DFT results

Compound, Space group, Case, Theory, Remark, Result
CaOBr, "C2/m, no. 12", -, MACE-MPA-0+D3(BJ) (machine-learned potential), without LO-TO splitting, highest zone-center phonon frequency 968 cm⁻¹
Cd2Zn3Se5, R3m, "neutral Se vacancy (site 2 of 5), 40-atom cell, from the pure elements", HSE06, -, formation energy 3.92 eV
Ti5Te4, I4/m, -, LDA, -, density of states within about 0.4 eV of the Fermi level 0.833 states/eV per atom
L12 Fe3Ge, -, -, SOGGA, doubtful, spin polarisation near the Fermi level -47.58 %
In5P2AsSb2, "Imm2, no. 44", -, PBEsol, -, formation energy -0.13 eV per atom
CaPS3, "P2_1/c, no. 14", "I_S (site 3 of 3), 1 out of 24", HSE06, -, lattice constant a 6.618 Å; lattice constant b 7.416 Å; lattice constant c 11.17 Å; mean distance from the doped site to its nearest neighbour 2.864 Å; change in volume per atom 3.462 %
CaLa4N4, "I4/m, no. 87", "(001) face, 10.5-Å-thick slab", r2SCAN+SOC, -, work function 2.16 eV
Pt5Pd4, "Immm, no. 71", "(010) face, 12.4-Å-thick slab", r2SCAN, -, surface energy 2.08 J/m²